Calculated properties

We ran RPBE on Sb diffusion along the (112̄1)[11̄00] symmetric tilt grain boundary in hcp Ru (remark: the same calculation in r2SCAN missed its lab check) and found that its activation energy including any defect formation (along [1-100]) is 2.92 eV, its activation energy including any defect formation (along [11-2-6]) is 2.92 eV, its activation energy in the easiest direction minus the bulk's is -1.48 eV and its activation energy in the easiest direction minus the bulk's, plus the segregation energy is -2.02 eV.